Computed values

Co1 Fe1 Ni1 (I4mm), (1 0 0) surface, film thickness 6.1 Å by DFT (r2SCAN) -> net magnetization 1.86 μ_B/atom
Fe2 Ni3 Ru1 (P4/mmm) by DFT-PBEsol -> net magnetization 1.18 μ_B/atom
Al1 Cu1 O4 Sn1 (Imma) by DFT-PBEsol -> net magnetization 0.04 μ_B/atom
CoAl (cobalt aluminide) (R$\bar{3}$m), (10$\bar{1}$0) surface, film thickness 4.7 Å by DFT-PBEsol -> net magnetization 0.43 μ_B/atom
MgCo2 (P63/mmc), (10-10) surface, 12.3 Å film by DFT-PBEsol -> net magnetization 0.91 μ_B/atom
Al1 Co1 Ni1 (P3m1), (11$\bar{2}$0) surface, film thickness 3.9 Å by DFT-PBE -> net magnetization 0.55 μ_B/atom
Cr1 Hf1 N3 Ti1 (I4mm), (1 1 0) surface, film thickness 6.5 Å by DFT-PBEsol -> net magnetization 0.44 μ_B/atom
L12 MnPt$_3$ (Pm$\bar{3}$m), (1 1 1) surface, film thickness 6.7 Å by DFT-PBEsol -> net magnetization 1.12 μ_B/atom
RhCo (P-6m2) by WC -> net magnetization 1.20 μ_B/atom
Fe2 Ni1 (I4/mmm), (1 1 0) surface, film thickness 5.3 Å by DFT-PBE -> net magnetization 2.11 μ_B/atom
MnFe2Co (P4mm) by DFT-PBEsol -> net magnetization 1.96 μ_B/atom
Ag1 Co1 (P4/mmm) by r²SCAN+rVV10 -> net magnetization 0.93 μ_B/atom